| Crystal | Method | Remark | O vacancy filling energy standard deviation across sites (½Cl2 as the source, initial charge 0, final charge +1, Fermi energy at the CBM) [eV] | O vacancy filling energy standard deviation across sites (½Cl2 as the source, initial charge +2, final charge +1, Fermi energy at the CBM) [eV] |
|---|---|---|---|---|
| Cl on O's site in amorphous InGaZnO4 of low density (5.53 g/cm³) | HSE06 | a learned potential made the glass; not checked against measurements; the sites that gave a value needn't be typical | 0.46 | 0.65 |
| Cl_O defect in a-In-Ga-Zn-O with a cation ratio of In:Ga:Zn = 4:2:3 | HISS | a learned potential made the glass; not checked against measurements | 0.27 | 0.46 |
| Cl_O defect in a-In-Ga-Zn-O with a cation ratio of In:Ga:Zn = 1:3:2 | HSE06 | a learned potential made the glass; not checked against measurements | 0.49 | 0.61 |